DFT-PBEsol run on Cd5RuTe6 (P1), close pair finished: shortest distance between the two Ru atoms = 2.879 Å
DFT-r2SCAN run on RuMn₇N₈ (#123), distant pair (remark: not the ground state) finished: shortest distance between the two Ru atoms = 4.228 Å